DFT results

| formula | symmetry | case | theory | substitutional energy [eV] |
|---|---|---|---|---|
| In5Ga2P3Sb4 | Cm, monoclinic | substitutional Hg on the In site (Hg_{In}) (site 3 of 5), 1 in 15 | PET-MAD-S 1.6 (machine-learned potential) | 0.8 |